| compound | space group | case | theory | remark | result |
|---|---|---|---|---|---|
| bare Mo(110) | - | ordered monolayer of the carboxylic acid C13H26O2 (R-COOH → RCOO* + ½ H2, R = dodecyl) | rev-vdW-DF2 | not checked against measurements; a small difference, which magnifies errors; at one density or more, a carboxylate has bent over, and binds through its carbon too | ΔE_rxn per additional molecule for a coverage change from 3.58 to 4.09 nm⁻² (exothermic if negative) -2.7 eV; ΔE_rxn per additional molecule for a coverage change from 4.09 to 4.77 nm⁻² (exothermic if negative) -3.2 eV |
| zinc-blende SiGe | F-43m | interstitial Cu, an ordered alloy, charge 0, spin 1/2, about Td symmetry, nucleus: Ge with 4 Si at 2.40 to 2.43 Å and 1 Cu at 2.80 Å, 2.8 Å from the atom with the most spin, mean of 6 alike | PBEsol on HSE06 geometries | probably depends on the cell's size | net spin within the atom's Voronoi cell 0.010 electrons |
| elementary step CH₃CH* + O* → CH₃C* + OH* on Ni(111) | - | - | rev-vdW-DF2 | not checked against measurements | ΔE_rxn (species adsorbed separately) -0.41 eV |
| amorphous SiO2 with 4.1 OH per nm² | - | reaction [C2H3O2]* + Mo(C6H6)2 → [C2H3O2]Mo(C6H6)* + C6H6 at a full inhibitor layer of acetic acid (bound by AcOH + OH* → C2H3O2* + H2O; 3.4 per nm²), 1.45 nm² cell | optB88-vdW//r²SCAN+rVV10 | not checked against measurements; a structure isn't fully relaxed; one patch of a glass that a learned potential made; the slab has a lower form | energy of the separated products relative to the separated reactants 1.09 eV |
| a-Ga-Zn-O (cation ratio Ga:Zn = 1:1) | - | 12 O atoms (those within 4 Å of the defect) at interstitial H (charge -1; as H on metal; nearest metals Ga at 1.6 Å, Zn at 2.4 Å, Ga at 3.0 Å, Ga at 3.2 Å and Zn at 3.3 Å) | r2SCAN meta-GGA | not checked against measurements; a learned potential made the glass; usually not the lowest form at this charge; without the cell's charged background, about 0.2 eV higher per unit of positive charge | initial-state ⟨E_B(defect) − E_B(no defect)⟩ for the O 1s level of the same atoms -0.05 eV |
| wurtzite GaN | P63mc | B on Ga's site next to interstitial N, charge +1, spin 1, about Cs symmetry, nucleus: B with 4 N at 1.60 to 1.65 Å, part of the defect, 1.61 Å from the atom with the most spin | HSE06 hybrid DFT | - | ¹¹B quadrupolar coupling constant C_Q 1.04 MHz; nuclear quadrupole coupling asymmetry η 0.52; net spin within the atom's Voronoi cell 0.055 electrons; s-projected spin magnetization within the atom's PAW sphere 0.008 electrons; l = 1 component of the spin population in the atom's PAW sphere 0.035 electrons |
| gas-phase reaction Te(OMe)2 → Te(OMe) + OMe | - | - | a collision-limit estimate on r²SCAN-D4//PBE0-D3(BJ) | not checked against measurements | log₁₀ of the upper-bound high-pressure-limit rate coefficient in s⁻¹ at 200 °C -4.9; log₁₀ of the upper-bound high-pressure-limit rate coefficient in s⁻¹ at 300 °C -0.8; log₁₀ of the upper-bound high-pressure-limit rate coefficient in s⁻¹ at 400 °C 2.1 |
| gaseous WF3Cl3 | - | name: trichlorotrifluorotungsten | binary-encounter-Bethe (BEB) theory on Hartree-Fock orbitals with an ωB97M-V threshold | not checked against measurements; Hartree-Fock's electronic state may differ from DFT's | total electron-impact ionization cross section Q_ion(100 eV) 14.1 Å²; total electron-impact ionization cross section Q_ion(200 eV) 11.9 Å²; total electron-impact ionization cross section Q_ion(500 eV) 7.39 Å²; total electron-impact ionization cross section Q_ion(1000 eV) 4.59 Å² |